Computed values

AgCrTiS4 (space group P2), In substituting for Ti (site 2 of 2), 1 in 4 by r²SCAN -> lattice constant a 6.078 Å, lattice constant b 7.052 Å, lattice constant c 6.444 Å, mean distance from the doped site to its 6 nearest neighbours 2.575 Å, change in volume per atom 2.689 %
Ni₂Fe₇, thin film exposing the (0001) face, roughly 7 Å in thickness, corresponding to a {111} face of the cubic parent by HSE06 (remark: doubtful) -> work function 3.88 eV